Calculations on Cu on Ti's site in anatase TiO2 (I41/amd) (charge 0, spin 3/2, about C2v symmetry, nucleus: Ti with 6 O at 1.88 to 1.98 Å, 3.75 Å from the atom with the most spin, mean of 2 alike) with DD-PBE0 on HSE06 geometries (remark: not checked against measurements; a lower, rearranged state exists) yield a quadrupole coupling eQVzz/h of ⁴⁷Ti of -7.53 MHz.